First-principles data

La$_x$Y$_{1-x}$InO$_3$ (x = 0.5)/LaSc$_x$In$_{1-x}$O$_3$ (x = 0.5) heterojunction, coherently strained to (001)-oriented LaSc$_{0.5}$In$_{0.5}$O$_3$ / a dielectric-dependent hybrid + SOC (remark: this method failed a lab check: barrier for electrons) / ΔE$_c$ (second layer relative to the first layer): 1.608 eV
GaP/AlAs$_{1-x}$P$_x$ (x = 0.8125) heterojunction, coherently strained to (001)-oriented In$_{0.0625}$Ga$_{0.9375}$P / HSE06 + SOC / ΔE$_c$ (second layer relative to the first layer): -0.534 eV / ΔE$_v$ (first layer relative to the second layer): 0.466 eV / theoretical band gap E$_g$ of the first layer: 2.149 eV / theoretical band gap E$_g$ of the second layer: 2.081 eV